Q: What does rev-vdW-DF2 give for the SiH2CH2CHCH2* → CH2CHCH2* + SiH2* step on the Si-terminated IrSi(011) surface, indexed with b < a < c (remark: not checked against measurements)?
A: The energy change of the surface reaction, each species adsorbed on its own is -0.08 eV.

Task: estimate the r2SCAN+rVV10 result for the reaction Hf(NMe2)4 → Hf(NMe2)3* + NMe2* (Hf(NMe2)4 = tetrakis(dimethylamido)hafnium) at a full inhibitor layer of acetylacetone (enol) (bound by Hacac → C5H7O2* + ½ H2; 2.5 per nm²) on clean (0001) surface of ruthenium (1.57 nm² surface unit cell) (remark: not checked against measurements; other bonds change too; the inhibitors move aside, over an unknown barrier).
Answer: energy change of reaction from isolated reactants to adsorbed products -1.10 eV

Q: What does optB88-vdW//rev-vdW-DF2 give for the dissociation step *Al(CH3)Cl2 → *AlCl2 + *CH3 on the Al-terminated (001) facet of theta-phase CuAl2 (remark: this method puts whole depositions too far uphill)?
A: The energy change of the surface reaction, each species adsorbed on its own is 0.17 eV.

Task: estimate the RPBE//rev-vdW-DF2 result for the elementary step cyclo[C(CF3)CHC(CF3)OSiHO]* → cyclo[C(CF3)CHC(CF3)OSiO]* + H* on the Rh(111) surface (remark: not checked against measurements).
Answer: energy change of the surface reaction, each species adsorbed on its own -0.09 eV

Task: estimate the rev-vdW-DF2 result for CCCCC dissociation into CCC and C2 on the Al-terminated (110) surface of γ-TiAl (remark: not checked against measurements).
Answer: energy change of the surface reaction, each species adsorbed on its own 0.17 eV

Q: What does r2SCAN+rVV10 give for the reaction O-[C5H13O2Si]* + MoO2Cl2 → O-MoO2Cl* + [C5H13O2Si]Cl at a full inhibitor layer of trimethoxy(propyl)silane (bound by Si(nPr)(OMe)3 + H* → SiC5H13O2* + CH4O; 1.8 per nm²) on TiN(111) surface with a full O monolayer at bulk-continuation N sites, one in three O present as O-H (1.62 nm² surface unit cell) (remark: not checked against measurements; a surface atom is drawn up, over an unknown barrier; other bonds change too)?
A: The energy change of reaction from isolated reactants to adsorbed products is -0.02 eV and the reaction energy between isolated reactants and isolated products is 0.83 eV.

Task: estimate the rev-vdW-DF2 result for the reaction CCHCHC(O)CHC* + O* → CCHC(O)CHCC* + OH* on the Mo(110) surface (remark: not checked against measurements).
Answer: energy change of the surface reaction, each species adsorbed on its own 1.04 eV

Q: What does rev-vdW-DF2 give for the dissociation of adsorbed Al(C2H5)Cl2 into adsorbed Al(C2H5)Cl and Cl on the Al/Sc-terminated Al3Sc(111) surface (remark: this method puts whole depositions too far uphill)?
A: The energy change of the surface reaction, each species adsorbed on its own is -0.18 eV.

Task: estimate the rev-vdW-DF2//r2SCAN+rVV10 result for the reaction Cl* + H* → HCl(g) (recombinative desorption) at neighbouring atoms of two dimers in one row (Si-Cl and Si-H) on otherwise clean Si(001)-2x1 strained in plane by −1.5% (surface cell area 2.29 nm²) (remark: not checked against measurements; a state with two lone dangling bonds may have a lower, spin-polarized form).
Answer: reaction energy to the separated products 2.27 eV

Task: estimate the RPBE//rev-vdW-DF2 result for the reaction MoF6* + SiI3* → MoF5* + SiFI3* on the Si-terminated Mo3Si(110) surface (remark: this method puts whole depositions too far uphill).
Answer: energy change of the surface reaction, each species adsorbed on its own -0.47 eV

Task: estimate the HSE06-D3(BJ)//r2SCAN+rVV10 result for the reaction O-[C3H9Si]* + Zr(NMe2)4 → O-Zr(NMe2)3* + [C3H9Si]NMe2 (Zr(NMe2)4 = tetrakis(dimethylamido)zirconium) at a full inhibitor layer of (dimethylamino)trimethylsilane (bound by SiMe3(NMe2) + H* → SiC3H9* + C2H7N; 3.0 per nm²) on hydroxylated monoclinic ZrO2(-111) facet bearing 4.5 bridging OH groups per square nanometer (1.33 nm² surface unit cell) (remark: not checked against measurements).
Answer: energy change of reaction from isolated reactants to adsorbed products 2.01 eV and reaction energy between isolated reactants and isolated products -0.15 eV

Q: What does r2SCAN+rVV10//rev-vdW-DF2 give for CH3NHCH2C(ads) → CH3NHCHC(ads) + H(ads) on the Ni(111) surface (remark: not checked against measurements)?
A: The energy change of the surface reaction, each species adsorbed on its own is -0.30 eV.

Q: What does r2SCAN+rVV10 give for the reaction Hf-O + H2O → Hf-OH + H-O of one molecule with one Hf-O bond in amorphous phase of HfSiO4 (for one 1.87 Å Hf–O bond selected for low product energy, attacked Hf coordinated by 6 O, leaving O by 2 Hf, Hf–O–Hf angle 149°) (remark: this method missed its lab check on reaction energies; a learned potential made the glass; other bonds change too; the search is unsure in glasses with a metal; the molecule splits at another bond first; the attacked bond doesn't fully break)?
A: The energy of the product minus that of the free molecule plus the empty glass is -1.78 eV.

Q: What does r2SCAN+rVV10 give for the etch step (*N)2ZrF2 + H2O(g) → (*N)ZrF2(OH) + *NH (H2O breaking the Zr-N back bond; once the site has reacted with 1 HF; Zr in place of the reacting Si atom; the site also has a dative bond to *NH; the site also has a dative bond to *NH2) on β-Si3N4(0001) with 6.0 NH2 and 6.0 NH per nm² (1.50 nm² cell) (remark: not checked against measurements; other bonds change too)?
A: The relative energy of the product at the best site found (separated reactants as zero) is -0.95 eV.

Q: What does rev-vdW-DF2 give for the reaction Ta(C2H5)F4* → Ta(C2H4)F4* + H* on Al-terminated Al3Ta(110) (remark: this method puts whole depositions too far uphill)?
A: The energy change of the surface reaction, each species adsorbed on its own is 0.28 eV.

Q: What does HSE06-D3(BJ)//r2SCAN+rVV10 give for the reaction CF3COOH → O2CCF3* + H* on a-Al2O3 slab with 7.2 surface OH per nm² (1.11 nm² surface unit cell) (remark: not checked against measurements; one patch of a glass that a learned potential made; other bonds change too; the product is barely a minimum; the slab has a lower form)?
A: The energy change of reaction from isolated reactants to adsorbed products is -1.24 eV.

Task: estimate the RPBE//r2SCAN+rVV10 result for the ligand transfer F* + HCOOH → HCOO* + HF, which hands HCOO to a top Hf atom (originally bonded to 5 F and 3 O) on surface-fluorinated monoclinic HfO2(-111) (F coverage: 18.3 atoms/nm²) (surface unit cell of 1.31 nm²) (remark: not checked against measurements; the product has a lower form; the starting site has a lower form; the surface is metastable, as it has a lower form).
Answer: ΔE (separated reactants → separated products) 1.29 eV and reaction energy of the product desorption step -0.09 eV

Q: What does PBE0-D3(BJ) on r2SCAN+rVV10 geometries give for the reaction Si-H + NH3 → Si-NH2 + H2 of one molecule with one Si-H bond in hydrogenated amorphous silicon carbonitride (SiCN:H) with 39% H (modelled as Si36N22C28H54) (at one 1.5 Å bond picked for a low transition state, with the attacked Si bonded to 2 H, 1 N and 1 C, and the leaving H to 1 Si) (remark: the same calculation in r2SCAN+rVV10 missed its lab check on reaction energies; the glass is a bond-switching model)?
A: The ΔEr (free gas + empty glass → reacted glass + free gaseous byproduct, < 0 if favorable) is -0.43 eV.

Q: What does optB88-vdW//r2SCAN+rVV10 give for the reaction [C4H10O3P]* + MoO2Cl2 → Cl* + [C4H10O3P]MoO2Cl* at a full inhibitor layer of butylphosphonic acid (bound by BuPO3H2 → PC4H10O3* + ½ H2; 5.4 per nm²) on clean (111) surface of copper (1.48 nm² surface unit cell) (remark: not checked against measurements; a chelated product may be lower)?
A: The energy change of reaction from isolated reactants to adsorbed products is -0.28 eV.

Q: What does optB88-vdW//rev-vdW-DF2 give for the reaction CH3NHCHCH2* → CH3NHCHCH* + H* on Co/Si-terminated CoSi(100) (remark: not checked against measurements)?
A: The energy change of the surface reaction, each species adsorbed on its own is 0.52 eV.

Task: estimate the rev-vdW-DF2 result for bond scission in adsorbed SiH3OC(CH3)(CHC(CH3)(O)) yielding the adsorbates SiH2OC(CH3)(CHC(CH3)(O)) and H on the Si-terminated (011) facet of PtSi (cell edges b < a < c) (remark: not checked against measurements; a lower, chelated state may have been missed).
Answer: energy change of the surface reaction, each species adsorbed on its own -0.91 eV

Task: estimate the rev-vdW-DF2 result for Ir(CH2CHCH2)(CO)3* dissociation into Ir(CO)3* and CH2CHCH2* on Ir(111) (remark: this method puts whole depositions too far uphill; a bond is so stretched that an adsorbate may be little more than its pieces; a ligand is bound by another atom than usual).
Answer: energy change of the surface reaction, each species adsorbed on its own -0.43 eV

Q: What does RPBE//r2SCAN+rVV10 give for the reaction Ge2H6(g) → GeH3* + GeH3* (dissociative adsorption; GeH3 goes to the Sn atom and GeH3 to the Ge atom) at the two atoms of one dimer (bare Ge and bare Sn) on Ge(001)-(2×1) with all other surface sites capped by H (surface cell area 2.56 nm²) (remark: not checked against measurements; other bonds change too; the product isn't quite the equation's)?
A: The ΔE_rxn from the separated reactants to the product is 0.31 eV.

Task: estimate the r2SCAN+rVV10//rev-vdW-DF2 result for SiH2(ads) → SiH(ads) + H(ads) on the W(110) surface (remark: not checked against measurements).
Answer: energy change of the surface reaction, each species adsorbed on its own -0.52 eV